Simulation summary

cubic Ba<sub>2</sub>FeI<sub>6</sub> (barium iron iodide) in Fm-3m was studied in LDA, where its calculated band gap equals 0.40 eV. Within EAM (force field), rhombohedral NiAgCu<sub>2</sub> intermetallic in R3m is found to have an elastic constant C44 of 26.20 GPa, a Poisson's ratio (Hill average) of 0.388, a longitudinal speed of sound in a polycrystal of 4.114 km/s, a transverse speed of sound in a polycrystal of 1.758 km/s and an elastic Debye temperature of 249.4 K.